Calculated properties

Task: estimate the r2SCAN molecular dynamics result for the recoil ejection of Au from the surface of bare Au(111) (kick along the outward normal to the Au atom, which has 9 Au-Au bonds to the surface and is outermost, 0.87 nm² cell at 0 K, one trajectory after a recoil of 4.587 eV).
Answer: vertical rise Δz of Au at 252.41 fs 3.52 Å and vertical rise Δz of Au at 330.41 fs 4.01 Å